DFT results

Crystal; Theory; Remark; E_diss at 0 K [eV]
gas-phase dissociation MgCp2(NH3)⁺ → MgCp2⁺ + NH3; ωB97M-V//ωB97X-D3(BJ); not checked against measurements; 1.21
the gas-phase dissociation LaCp2(SH)⁺ → LaCp2⁺ + SH; ωB97M-V//ωB97X-D3(BJ); not checked against measurements; 0.86